Relaxed structures from a DFT study of interstitial O near the interface of amorphous Al2O3 on amorphous In3GaZn2O8

They can include metastable forms and reference structures, such as a clean host or a free molecule. Learned potentials proposed many of the starting structures, and made any amorphous part.

A periodic cell (Al104Ga20In60O317Zn40), relaxed in HSE06:
541
Lattice="11 11 0 -11 11 0 0 0 26.1985" pbc="T T T"
O -3.478 9.457 0.243
O 0.32 10.068 0.197
O 0.328 21.061 0.205
O 7.512 9.422 0.285
In -2.77 3.516 0.388
In -2.826 14.564 0.421
O 5.453 7.106 0.514
In 2.493 3.687 0.607
O -5.471 7.168 0.602
In 2.575 14.751 0.662
Zn -4.091 11.222 0.782
Zn 6.898 11.205 0.788
Zn -7.406 11.328 0.76
Zn 3.578 11.343 0.765
Ga -5.484 16.196 0.773
O -1.785 5.17 1.018
Ga -5.267 5.289 1.039
O -5.097 14.135 1.044
In 3.412 7.463 1.081
O 1.273 7.72 1.122
In -1.632 9.088 1.08
O 5.978 14.186 1.134
O -1.789 16.193 1.075
In 3.467 18.464 1.101
O 1.321 18.714 1.139
In -1.617 20.097 1.091
O 3.714 5.213 1.326
In 0.085 5.997 1.414
O 3.863 16.219 1.419
In 0.113 17.016 1.418
Zn 0.023 2.386 1.623
Zn 0.036 13.423 1.615
O -1.845 2.24 1.698
O -7.725 9.669 1.745
O 3.256 9.683 1.744
O -1.841 13.302 1.705
Zn 1.318 9.716 1.944
O -7.717 13.018 1.906
O 3.293 13.034 1.918
Zn -9.665 9.715 1.956
O 1.002 3.957 2.258
O 1.036 14.99 2.273
O -1.545 7.487 2.404
O -5.144 11.141 2.425
O 5.869 11.108 2.436
O -1.387 18.544 2.438
O -2.136 10.511 2.57
O 8.883 10.482 2.619
O -10.143 11.79 2.575
O 0.861 11.806 2.576
O -4.808 16.226 2.56
Zn -2.543 5.723 2.723
O -4.485 5.66 2.752
In -5.649 13.143 2.758
In 5.362 13.108 2.771
Zn -2.361 16.816 2.829
O -4.169 17.47 2.905
O 3.898 7.285 3.111
O -7.053 7.269 3.151
Zn 4.179 5.185 3.367
Zn 4.171 16.161 3.421
Zn -2.116 2.717 3.531
Ga -0.669 11.086 3.508
Ga -8.652 12.527 3.473
Ga 2.355 12.532 3.484
Zn -2.116 13.735 3.545
O 0.576 6.498 3.598
In -6.712 9.447 3.571
O 0.254 9.441 3.636
In 4.259 9.434 3.575
Ga 10.343 11.079 3.552
O 0.632 17.508 3.657
O 0.324 20.469 3.688
O -3.841 12.992 3.931
O 7.172 12.962 3.943
O -1.56 4.5 4.016
Ga -0.79 7.726 4.109
In -3.728 10.718 4.149
O -1.531 15.506 4.077
O -4.834 8.939 4.177
In 7.286 10.742 4.183
O -6.298 14.47 4.203
O 4.754 14.484 4.174
Ga -0.686 18.787 4.172
In 0.662 4.433 4.301
Zn 2.33 7.087 4.284
O -7.496 11.324 4.303
O 3.541 11.348 4.295
In 0.691 15.444 4.326
Zn 2.381 18.095 4.334
O 6.079 9.064 4.413
O -0.957 1.502 4.62
In -4.561 6.913 4.582
O -0.975 12.484 4.606
O 2.699 5.257 4.799
O 2.724 16.255 4.843
O 1.776 2.573 4.878
In 6.555 7.105 4.904
O 1.782 13.577 4.891
O -2.453 7.142 5.001
O -2.334 18.221 5.098
O 2.939 8.681 5.238
O -7.982 8.691 5.254
Zn 1.185 9.477 5.394
Zn 1.297 20.535 5.412
O -2.166 10.178 5.593
O 8.877 10.196 5.612
In -4.673 13.911 5.607
In 6.328 13.893 5.618
O -4.136 5 5.673
O -4.098 16.047 5.725
O -0.163 8.096 5.89
Zn -6.652 11.511 6.044
O -4.633 11.498 5.984
Zn 4.379 11.518 6.038
O 6.415 11.565 6.04
O -0.044 19.142 5.954
In -2.029 4.99 6.051
In -1.985 15.972 6.121
In 3.152 3.859 6.172
In 3.124 14.881 6.247
O 0.116 4.87 6.268
O -5.783 6.959 6.291
O 0.172 15.863 6.309
O 5.16 6.943 6.404
Zn 1.18 1.607 6.536
In -1.833 12.052 6.487
In 9.157 12.077 6.498
Zn 1.182 12.587 6.534
O -6.449 13.391 6.625
O 4.534 13.402 6.619
O -2.869 2.976 6.765
In -2.118 8.409 6.832
O -2.88 13.955 6.754
O -9.76 10.681 6.911
O 1.158 10.654 6.878
In -1.991 19.46 6.916
Zn 0.38 6.579 7.065
In 3.857 8.29 7.148
Zn 0.438 17.577 7.092
In -7.059 8.261 7.154
Zn -5.121 5.469 7.317
Zn -5.13 16.426 7.368
O -0.384 2.041 7.504
O -0.392 13.07 7.471
O -1.647 6.421 7.64
O -6.653 10.298 7.616
O 4.346 10.308 7.602
O 2.143 2.852 7.738
O -1.582 17.412 7.686
O 2.145 13.805 7.771
O 1.777 7.77 7.879
O 1.85 18.761 7.898
O 7.224 8.742 7.957
O -3.799 8.761 7.994
In -4.54 10.771 8.004
In 6.472 10.761 8.018
O 4.188 4.692 8.116
O 4.182 15.717 8.086
Ga 0.931 9.478 8.243
Ga 0.985 20.465 8.232
O -2.618 11.569 8.403
O 8.391 11.561 8.425
In -6.989 13.539 8.705
In 4.03 13.53 8.709
O -0.813 9.151 8.813
O -0.771 20.128 8.786
O -4.167 4.823 8.927
O -5.034 12.714 8.935
In -3.208 13.77 8.861
In 7.791 13.785 8.861
O 5.976 12.718 8.95
O -4.143 15.803 8.959
In 0.383 3.01 9.115
In 0.379 13.993 9.115
O 4.366 8.053 9.243
Zn -2.355 5.599 9.251
O -6.584 8.037 9.251
Zn -2.332 16.584 9.278
O -1.552 3.846 9.723
O -1.547 14.823 9.728
Zn 2.273 7.522 9.834
In 6.561 8.134 9.841
O 1.849 9.649 9.841
Zn 2.276 18.519 9.848
In -4.426 8.162 9.896
O -9.149 9.64 9.859
In -7.015 10.106 9.87
In 3.99 10.109 9.872
O -7.716 12.058 9.975
O 3.308 12.061 9.999
In 4.816 16.223 10.047
In 4.809 5.197 10.079
O -4.904 10.194 10.197
O 6.106 10.16 10.169
In -1.722 11.083 10.197
In 9.264 11.115 10.233
O -0.095 12.283 10.317
Ga -0.849 19.062 10.349
O -0.108 1.315 10.353
O 1.804 3.769 10.403
O -2.497 7.197 10.418
Ga -0.852 8.06 10.358
O 1.797 14.771 10.4
O -2.497 18.205 10.411
O 0.525 6.924 10.651
Zn -9.46 11.439 10.67
Zn 1.555 11.434 10.677
O -6.391 14.25 10.732
O 4.605 14.277 10.72
O 0.521 17.922 10.655
Zn -5.036 12.633 10.932
O -3.02 12.673 10.897
O 7.969 12.701 10.909
Zn 5.956 12.687 10.95
O 3.201 6.321 11.064
O -4.995 6.512 11.145
O 5.997 6.524 11.128
O 3.203 17.318 11.062
O -1.168 9.518 11.536
O -1.162 20.525 11.523
Ga -8.027 13.81 11.577
Ga 2.97 13.817 11.57
In -1.779 2.991 11.888
In 1.408 5.337 11.862
In -1.794 13.978 11.893
In 1.401 16.331 11.858
O -7.272 9.536 12.025
O 3.723 9.546 12.025
Zn -3.15 6.412 12.164
Zn -3.157 17.425 12.156
In -6.521 7.484 12.296
In 4.474 7.495 12.29
O -8.896 12.344 12.315
O 2.102 12.352 12.314
O -0.166 14.998 12.447
O -0.159 4.013 12.453
O -3.046 4.552 12.637
O -3.052 15.561 12.627
O -4.775 8.549 12.721
O 6.213 8.55 12.736
O -5.651 12.223 12.699
O 5.35 12.227 12.704
Zn -5.483 10.336 12.806
Zn 5.513 10.339 12.814
O 2.893 4.136 12.852
O 2.888 15.135 12.852
O -0.975 1.42 13.314
Ga -1.091 8.972 13.317
O -0.974 12.413 13.311
Ga -1.09 19.977 13.31
O -2.316 7.587 13.52
O -2.319 18.598 13.511
Ga 0.846 1.455 13.609
Ga 0.846 12.456 13.609
In -8.542 9.447 13.66
In 2.456 9.448 13.666
O 0.611 19.395 13.747
O 0.612 8.393 13.755
O 0.878 5.684 14.022
O 3.402 7.531 14.01
O 0.865 16.685 14.008
O 3.401 18.527 14.008
Al -0.043 4.228 14.18
Ga -5.098 13.042 14.216
Ga 5.902 13.037 14.228
Al -0.048 15.224 14.172
Al -3.488 4.211 14.308
O -5.325 14.885 14.259
O 5.675 14.881 14.261
Al -3.488 15.217 14.3
Zn 3.842 4.476 14.387
Zn 3.843 15.47 14.385
O -3.291 13.418 14.461
O 7.707 13.416 14.481
In -3.885 8.513 14.602
In 7.114 8.519 14.606
O -9.651 10.961 14.565
O 1.35 10.964 14.568
O -4.652 10.457 14.689
O 6.35 10.468 14.693
O 0.94 2.89 14.752
O -1.587 9.94 14.835
O 9.412 9.944 14.829
O 0.939 13.891 14.751
Al 0.734 7.099 14.965
Al 0.731 18.098 14.955
O -1.55 4.487 15.078
O -1.555 15.487 15.068
In -1.855 12.086 15.214
In 9.146 12.087 15.22
O -3.725 5.689 15.379
O -3.725 16.697 15.373
O -7.949 9.377 15.728
O 3.053 9.381 15.732
O 4.041 5.773 15.915
O -0.807 7.26 15.875
Al -7.375 7.627 15.854
Al 3.628 7.633 15.858
O -5.39 7.674 15.947
O -5.749 12.576 15.938
O 5.246 12.574 15.947
O 4.038 16.766 15.912
O -0.81 18.263 15.866
Al -2.038 5.972 15.974
O 5.611 7.682 15.952
Al -2.037 16.972 15.966
O 1.912 6.884 16.225
O 1.907 17.877 16.215
O 3.008 3.534 16.292
Al -1.247 8.969 16.314
Al -9.184 10.53 16.267
Al 1.815 10.529 16.271
Al -4.853 11.066 16.305
Al 6.146 11.068 16.311
O 3.005 14.527 16.293
Al -1.248 19.971 16.308
Al -5.246 5.851 16.403
Al 5.758 5.86 16.402
Al 1.221 2.65 16.515
Al 1.221 13.646 16.513
O -2.936 8.474 16.625
O 8.065 8.482 16.625
O -0.616 2.07 16.693
Al 2.372 5.199 16.706
O -0.617 13.069 16.688
Al 2.367 16.193 16.701
O -3.171 11.41 16.789
O 7.828 11.411 16.799
O 0.278 9.727 16.938
O -8.948 12.149 16.879
O 2.047 12.145 16.888
O 0.275 20.73 16.932
O 0.644 4.327 17.042
Al -6.462 13.875 16.958
Al 4.531 13.87 16.969
O 0.64 15.323 17.038
O -5.272 15.19 17.229
O 5.722 15.184 17.235
Al -1.232 3.595 17.381
O -5.516 9.847 17.394
O 5.486 9.851 17.402
Al -1.227 14.595 17.377
Al -4.48 8.274 17.489
Al 6.523 8.281 17.495
O -2.113 16.179 17.549
O -2.117 5.178 17.557
O -2.964 13.902 17.815
O 8.033 13.902 17.825
O -7.169 7.754 17.859
O 3.837 7.757 17.87
O -4.395 6.412 17.967
O -4.389 17.419 17.966
Al -3.747 4.469 18.117
Al -3.741 15.471 18.108
O -8.428 10.27 18.212
O 2.576 10.267 18.224
Al -6.937 9.408 18.328
Al 4.07 9.411 18.344
Al -3.094 12.249 18.337
Al 7.902 12.248 18.348
O 2.528 5.317 18.459
O -6.805 13.047 18.453
O 4.188 13.04 18.464
O 2.526 16.313 18.453
Al 0.82 9.636 18.676
Al -8.467 12.149 18.705
Al 2.527 12.143 18.718
Al 0.814 20.636 18.668
O 1.415 2.587 18.799
O 1.416 13.589 18.803
Al 2.678 17.975 18.944
Al 2.686 6.978 18.954
Al 1.078 4.389 19.075
O -4.545 11.63 19.148
Al 1.079 15.388 19.078
O -0.809 3.513 19.177
O 1.306 8.017 19.167
O -4.212 8.554 19.242
O 6.796 8.561 19.249
O 6.452 11.632 19.165
O -0.81 14.515 19.174
O 1.303 19.02 19.157
O -0.866 9.115 19.273
O -0.869 20.114 19.27
O 0.016 5.777 19.446
O -1.687 11.911 19.36
O 9.311 11.907 19.365
O 0.02 16.779 19.441
Al -0.13 1.869 19.527
Al -0.129 12.873 19.53
O -10.238 11.221 19.555
O 0.765 11.227 19.558
Al -3.817 6.826 19.693
Al -3.813 17.831 19.692
O -3.53 4.767 19.871
Al -1.591 5.064 19.939
Al -0.364 7.46 19.907
O -3.524 15.765 19.861
Al -1.587 16.065 19.936
Al -0.361 18.462 19.904
O -2.105 6.833 20.027
Al -5.938 12.569 19.96
Al 5.052 12.566 19.973
O -2.101 17.832 20.027
O -6.507 9.385 20.122
O 4.504 9.388 20.137
Al -4.656 10.017 20.268
Al 6.348 10.021 20.285
Al -1.544 10.382 20.253
Al 9.455 10.377 20.258
O -7.675 11.911 20.388
O 3.327 11.902 20.406
O 3.396 17.802 20.541
O 3.404 6.806 20.554
O 1.801 4.337 20.899
O -5.104 6.418 20.869
O 5.902 6.415 20.864
O 1.8 15.338 20.903
O -3.061 10.235 21.042
O -5.096 13.85 20.961
O 5.88 13.864 20.968
O 7.944 10.235 21.059
O 0.413 1.915 21.268
Al -6.213 7.796 21.279
Al 4.798 7.792 21.299
O 0.416 12.926 21.27
Al -4.885 15.653 21.294
Al 6.1 15.665 21.317
O -5.464 11.389 21.36
O 5.544 11.395 21.385
O -8.95 9.843 21.545
O 2.038 9.846 21.542
Al -7.238 10.514 21.454
Al 3.757 10.497 21.479
Al -10.078 11.203 21.452
Al 0.92 11.214 21.464
O -1.199 4.654 21.621
Al 2.911 5.518 21.64
O 0.114 7.45 21.621
O -1.185 15.659 21.616
Al 2.908 16.521 21.639
O 0.122 18.452 21.617
O -0.627 10.437 21.735
O 10.38 10.421 21.735
O -4.875 8.819 21.94
O 6.137 8.817 21.961
Al 1.333 3.116 22.077
Al 1.334 14.123 22.089
O 4.326 4.578 22.19
O 4.324 15.596 22.204
Al -4.504 12.679 22.297
Al 6.471 12.712 22.298
Al 1.659 8.177 22.383
Al 1.666 19.169 22.387
Al 0.073 5.773 22.512
Al 0.073 16.776 22.51
O -7.416 8.263 22.578
O 3.585 8.311 22.574
Al -3.487 9.598 22.626
Al 7.522 9.601 22.646
O -2.854 13.315 22.701
O 8.131 13.304 22.687
O -3.857 4.864 22.827
O 1.85 6.325 22.796
O -3.837 15.875 22.788
O 1.844 17.315 22.801
Al -2.216 4.109 22.966
O -8.284 13.412 22.989
O 2.724 13.444 23.011
Al -2.199 15.131 22.971
O 0.598 4.059 23.324
O -7.065 10.915 23.265
O 3.946 10.937 23.286
O 0.585 15.058 23.335
O -2.076 8.915 23.45
Al -0.607 10.012 23.423
O -10.027 11.418 23.433
O 0.986 11.44 23.424
Al -0.584 21.01 23.429
O -4.031 11.085 23.524
Al -6.896 14.391 23.483
Al 4.108 14.422 23.516
O -2.064 19.919 23.468
O 6.997 11.096 23.565
O -5.464 13.366 23.656
O 5.547 13.399 23.686
O -1.237 16.907 23.743
O -1.228 5.9 23.751
O 0.689 8.825 23.848
Al -8.39 11.856 23.862
Al 2.617 11.882 23.87
O 0.703 19.811 23.858
O 4.961 6.461 24.011
O -6.055 6.411 24.095
Al -4.498 5.76 24.232
Al -6.913 7.881 24.206
Al 4.088 7.921 24.203
Al -4.494 16.785 24.164
Al -5.632 10.769 24.299
Al 5.374 10.806 24.333
Al 8.499 12.503 24.25
Al -2.444 12.573 24.276
Al -1.81 7.393 24.393
Al -1.802 18.397 24.409
O -1.697 3.36 24.592
O -1.2 11.338 24.555
O 9.795 11.328 24.567
O -1.696 14.387 24.615
O -3.502 7.119 24.817
O -5.664 9.076 24.786
O 5.339 9.105 24.811
O -3.5 18.116 24.82
Al 0.025 3.838 24.95
Al 0.046 14.829 24.972
O 2.755 8.056 25.329
Al 0.503 11.596 25.347
O -7.037 14.373 25.266
O 3.977 14.386 25.301
O 2.772 19.04 25.346
Al 0.502 0.596 25.351
O -8.679 11.613 25.541
O 2.318 11.621 25.543
Al -5.362 13.508 25.53
O -4.467 15.594 25.478
O -4.434 4.62 25.583
Al 0.951 8.415 25.608
O -3.566 12.79 25.637
O 7.424 12.784 25.642
Al 5.653 13.577 25.588
Al 0.975 19.407 25.621
O -0.809 7.797 25.775
Al -4.503 8.208 25.805
Al 6.483 8.186 25.817
O -5.845 11.712 25.788
O 5.157 11.754 25.823
O -0.789 18.78 25.793
O 0.437 2.322 25.851
O 0.411 13.31 25.855
O 0.957 4.931 25.959
O 0.995 15.921 25.979
